Simulation summary

Compound	Space group	System	Functional	Remark	Result
ScRbTe2	P63/mmc	-	r2SCAN	-	hole conductivity effective mass (directional harmonic mean) 0.368 m_0; polycrystalline shear modulus in the Voigt-Reuss-Hill approximation 19.35 GPa; Hill Young's modulus E_H 48.39 GPa; C11 57.17 GPa; C12 20.62 GPa
MgGeO3	R3	-3.6% biaxial strain in the (0001) plane, other dimensions held	r2SCAN	doubtful	hole conductivity effective mass (directional harmonic mean) 2.094 m_0
PF3	Ama2	+1.5% biaxial strain parallel to (100)	r²SCAN+D4	doubtful	hole conductivity effective mass (directional harmonic mean) 5.382 m_0
Hg6TeS3Se2	-	nanosheet	r2SCAN	doubtful	hole conductivity effective mass (directional harmonic mean) 0.272 m_0
BiAs3Se6	P21/m	-0.75% biaxial strain parallel to (001)	r2SCAN	-	hole conductivity effective mass (directional harmonic mean) 0.590 m_0; strain energy per atom 0.524 meV atom⁻¹; direction-averaged in-plane stress σ_ip (positive for tension) -0.406 GPa
Bi2GeO5	Cmc21	(100) in-plane biaxial strain of +2%, no out-of-plane cell relaxation	PBEsol	-	hole conductivity effective mass (directional harmonic mean) 1.494 m_0; strain energy per atom 4.377 meV atom⁻¹; direction-averaged in-plane stress σ_ip (positive for tension) 2.671 GPa
C8H10N2	P21/c	-	optB88-vdW	-	hole conductivity effective mass (directional harmonic mean) 1.727 m_0
ordered Mg0.5Cd0.5S	P3m1	+2% biaxial strain parallel to (10-10)	MS1	-	hole conductivity effective mass (directional harmonic mean) 0.596 m_0; strain energy per atom 4.887 meV atom⁻¹; direction-averaged in-plane stress σ_ip (positive for tension) 1.749 GPa
H3Se2	P1	at 3 GPa	r2SCAN	-	hole conductivity effective mass (directional harmonic mean) 0.925 m_0
Al3ScB2N6	P3m1	P = 10 GPa	SCAN	-	hole conductivity effective mass (directional harmonic mean) 0.955 m_0
CuV2O6	P-1	+1% uniaxial strain along [001]	r2SCAN	doubtful	hole conductivity effective mass (directional harmonic mean) 3.877 m_0
Ga4BaO7	Pmn21	-0.5% biaxial strain parallel to (001)	PBEsol	-	hole conductivity effective mass (directional harmonic mean) 2.504 m_0; strain energy per atom 0.301 meV atom⁻¹; direction-averaged in-plane stress σ_ip (positive for tension) -0.399 GPa